DFT results

zinc-blende gallium nitride (F-43m), neutral vacant Ga site (VGa), 32-atom cell, N-rich / GGA-PBEsol / formation energy: 6.36 eV
hexagonal VTaSe4 (P-6m2), neutral vacant vanadium site (Va_V), 24-atom cell, from the pure elements / LDA (remark: doubtful: it includes the strain energy of another functional's geometry) / formation energy: 3.70 eV
monoclinic Sn3Ge2SiN8 (Pm), neutral Sn antisite on the Ge site (SnGe) (site 2 of 2), 28-atom cell, from the pure elements / PET-OMat-S (machine-learned potential) / formation energy: 1.19 eV
rhombohedral K4ZnPAs (R3m), neutral vacant Zn site (VZn), 28-atom cell, from the pure elements / GGA-PBEsol / formation energy: 1.59 eV